In4Ni8Ca3 (P63mc) by r²SCAN+rVV10 -> net magnetization 0.00 Bohr magnetons per atom
ZnSr3O (Pm-3m) by r2SCAN -> net magnetization 0.00 Bohr magnetons per atom
ZnZr3S (Cmcm) by r2SCAN -> net magnetization 0.00 Bohr magnetons per atom
BeGeN2 (Pna21) by r2SCAN -> net magnetization 0.00 Bohr magnetons per atom
RhCeAsN (P4/nmm) by r2SCAN -> net magnetization 0.00 Bohr magnetons per atom
MgF2 (Pbca) by r2SCAN -> net magnetization 0.00 Bohr magnetons per atom
AlMnCl6 (P1) by r²SCAN+rVV10 -> net magnetization 0.00 Bohr magnetons per atom
TaH2 (Fm-3m) by r2SCAN -> net magnetization 0.00 Bohr magnetons per atom